amorphous InGaZnO4 of low density (5.53 g/cm³), O atom (bonded to 1 In, 1 Ga and 1 Zn; 2.77 Å from the defect) at an O vacancy holding one H (charge -1; as H on metal; the missing O was bonded to 3 In and 1 Ga; nearest metals Zn at 1.4 Å, In at 1.8 Å, In at 2.3 Å, Ga at 3.0 Å and Ga at 3.5 Å) / r2SCAN meta-GGA (remark: such values missed their lab check; a learned potential made the glass; metals trap two of the electrons, and in HSE06 such forms are almost never as stable as charge +1; includes a lasting rearrangement of the glass; the sign means little, as η is near 1) / C_Q(¹⁷O): -5.15 MHz / quadrupolar asymmetry parameter η_Q: 0.90